DFT results

With r2SCAN meta-GGA, we obtain for ScRhSb (space group F-43m) a ρ_calc of 7.21 g/cm3, an energy above the lowest-energy combination of other phases of -99 meV/atom, an E_coh per atom of 5.05 eV/atom and a density of states at the Fermi level of 0.86 per eV per atom.

Calculations on Mo as a dilute alloying solute in Nb4GaC2 (space group Cmcm) with r2SCAN meta-GGA yield an enthalpy of solution of Mo substituting for Nb of 0.26 eV, a solution energy of Mo on the Nb site at saturation of 0.35 eV and a volume change per Mo atom substituting for Nb of -2.4 Å3.